Calculated properties

With r2SCAN+D3(BJ), we obtain for a sheet of HfPt2S2Se4 (space group C2/m) (1 layer) an orientationally averaged effective hole mass (harmonic average) of 0.880 mₑ.

With r2SCAN, we obtain for rhombohedral Al2B2P3Sb (space group R3m, rhombohedral) an orientationally averaged effective hole mass (harmonic average) of 0.294 mₑ.

With r2SCAN+rVV10, we obtain for tetragonal NiCs2Cl5 (space group I4mm, tetragonal) an orientationally averaged effective hole mass (harmonic average) of 2.029 mₑ and a max. atomic spin moment m_s of 0.845 μB.

With r2SCAN+rVV10, we obtain for monoclinic ordered Hf0.5Zr0.5S0.5Se1.5 (space group Cm, monoclinic) an orientationally averaged effective hole mass (harmonic average) of 0.299 mₑ.

Calculations on trigonal Ge2Bi2Se5 (space group P-3m1, trigonal) with rev-vdW-DF2 yield an orientationally averaged effective hole mass (harmonic average) of 0.149 mₑ.

Calculations on triclinic ordered K1.5Rb0.5Al2As2O (space group P1, triclinic) with r2SCAN (remark: doubtful) yield an orientationally averaged effective hole mass (harmonic average) of 0.472 mₑ.

With rVV10, we obtain for a two-dimensional (2D) nanosheet of rhombohedral MoSSe (space group R3m, rhombohedral) (2 monolayers) an orientationally averaged effective hole mass (harmonic average) of 0.795 mₑ.

Calculations on orthorhombic InNi2TiZrSb (space group Fdd2, orthorhombic) with HSE06 yield an orientationally averaged effective hole mass (harmonic average) of 0.714 mₑ and a formation energy referenced to the I-42d phases of Ti2Ni2InSb and Zr2Ni2InSb of 16.48 meV per atom.

Calculations on Cd2SeS (space group P3m1) with r2SCAN yield an orientationally averaged effective hole mass (harmonic average) of 0.324 mₑ.

With vdW-DF2, we obtain for LaAgOSe (space group P4/nmm) an orientationally averaged effective hole mass (harmonic average) of 0.519 mₑ.

With r2SCAN+rVV10, we obtain for monoclinic TlAuBr4 (space group C2/m, monoclinic) (remark: doubtful) an orientationally averaged effective hole mass (harmonic average) of 1.210 mₑ.

Calculations on tetragonal SrSe3 (space group P-421m, tetragonal) with r2SCAN yield an orientationally averaged effective hole mass (harmonic average) of 1.231 mₑ and a median of the optical transition energies of 4.324 eV.

With r2SCAN, we obtain for cubic ordered Mg0.25Cd0.75Se (space group P-43m, cubic) an orientationally averaged effective hole mass (harmonic average) of 0.331 mₑ, a G_Hill of 15.81 GPa, an E_Hill of 43.03 GPa, an elastic modulus C11 of 63.29 GPa, an elastic modulus C12 of 45.62 GPa and an elastic modulus C44 of 23.33 GPa.

With r2SCAN, we obtain for cubic AlNaFr2Cl6 (space group Fm-3m, cubic) (remark: doubtful) an orientationally averaged effective hole mass (harmonic average) of 2.010 mₑ.

Calculations on cubic ThCs2I6 (space group Fm-3m, cubic) with r2SCAN (remark: doubtful) yield an orientationally averaged effective hole mass (harmonic average) of 1.079 mₑ.

Calculations on Cs2MoOCl5 (space group I4mm) with r2SCAN yield an orientationally averaged effective hole mass (harmonic average) of 2.910 mₑ and a max. atomic spin moment m_s of 0.481 μB.